DFT results

Q: What does r²SCAN give for a (100)-oriented surface of chalcopyrite ZnSiN₂?
A: The surface energy γ is 2.76 J/m^2.

Task: estimate the r²SCAN+rVV10 result for the (11-1) surface of NaZn2Cr2O10H3 (space group C2/m) (no spin) (remark: may be polar).
Answer: surface energy γ 0.76 J/m^2

Task: estimate the LDA result for a (21-31)-oriented surface of BiPb₃InHg (space group P-6).
Answer: surface energy γ 0.47 J/m^2

Q: What does r²SCAN give for a (2-1-16)-oriented surface of MgSnB₂O₆ (space group R-3)?
A: The surface energy γ is 1.27 J/m^2.